TaMoSe4 (space group P-6m2); r2SCAN+rVV10; magnetic moment: 0.12 μB per atom
intermetallic Zr4CoZn (space group P4/mcc); r2SCAN meta-GGA; magnetic moment: 0.09 μB per atom
ZrCrRuAl (space group F-43m); r2SCAN meta-GGA; magnetic moment: 0.75 μB per atom
Ti4PdZn3 (space group Pmma); r2SCAN meta-GGA; magnetic moment: 0.00 μB per atom
C22H30CuN4O14S2 (space group P-1); r2SCAN+rVV10; magnetic moment: 0.01 μB per atom
C18H12Br2MnN6 (space group P-1); r2SCAN+rVV10; magnetic moment: 0.00 μB per atom
Ti4Zn3In (space group P4/mmm); r2SCAN meta-GGA; magnetic moment: 0.00 μB per atom
Mn2Fe3Al4 (space group P-3m1); r2SCAN meta-GGA; magnetic moment: 1.49 μB per atom
Yb8Cl17 (ytterbium chloride) (space group C2/c); r2SCAN meta-GGA; magnetic moment: 0.04 μB per atom
K2Np3O8(TeO3)2 (space group P-1); r2SCAN meta-GGA; magnetic moment: 0.00 μB per atom
intermetallic Ti4VIr3 (space group Pmmm); r2SCAN meta-GGA; magnetic moment: 0.05 μB per atom
intermetallic MnFe15 (space group Pm-3m); r2SCAN meta-GGA; magnetic moment: 2.21 μB per atom
C9H8MnO6 (space group P21); r2SCAN+rVV10; magnetic moment: 0.00 μB per atom
BaLaFe2O6 (barium lanthanum iron oxide) (space group Fm-3m); r2SCAN+U; magnetic moment: 0.00 μB per atom
AcFeIO6 (space group P312); r2SCAN meta-GGA; magnetic moment: 0.00 μB per atom
MnV4S8 (space group F-43m); r2SCAN meta-GGA; magnetic moment: 0.85 μB per atom
Y2ZnAs (yttrium zinc arsenide) (space group Amm2); r2SCAN meta-GGA; magnetic moment: 0.00 μB per atom
Tl3Ce3PaS8 (thallium cerium protactinium sulfide) (space group R-3m); r2SCAN+rVV10; magnetic moment: 0.00 μB per atom
intermetallic HfNb2Mn3 (space group P4/mmm); r2SCAN meta-GGA; magnetic moment: 0.06 μB per atom
BaScOsO6 (space group P312); r2SCAN meta-GGA; magnetic moment: 0.11 μB per atom
intermetallic Ta5VRu4 (space group P4/mmm); r2SCAN meta-GGA; magnetic moment: 0.08 μB per atom
Na2CuF4 (sodium copper fluoride) (space group P21/c); r2SCAN meta-GGA; magnetic moment: 0.14 μB per atom
NaLi2PuBr6 (sodium lithium plutonium bromide) (space group R3); r2SCAN+rVV10; magnetic moment: 0.50 μB per atom
CaMnZr2N4 (space group Cmcm); r2SCAN meta-GGA; magnetic moment: 0.00 μB per atom